Calculated properties

Task: estimate the transition-state theory on rev-vdW-DF2//r2SCAN+rVV10 (no better than guessing on published processes) result for the initial uptake of bis(ethylcyclopentadienyl)ruthenium after the inhibitor diethyl sulfide (100 Pa; a layer with a one-molecule gap in each cell wherever it stays) on bare Ru(0001) vs. methylated a-SiO2 as a SiOCH model (2.8 nm⁻² Si-CH3, 1.4 nm⁻² OH) (precursor pressure at the surface 10 Pa) (remark: this method missed its lab check on sticking probabilities; first steps on ideal surfaces, not a film's selectivity; one patch of a glass that a learned potential made; the slab may have a lower form; this approach missed its lab check on selectivity; uptake on Ru(0001) is rough; uptake on SiOCH may be too high).
Answer: log10 of the relative uptake rate on Ru(0001) versus SiOCH at 250 °C 15.5 and log10 of the relative uptake rate on Ru(0001) versus SiOCH at 350 °C 12.3